Computed values

Formula, Space group, Method, Remark, Formation energy [eV atom⁻¹]
ordered PbS0.5Se0.5, #129, r2SCAN, doubtful: it includes the strain energy of another functional's geometry, -0.7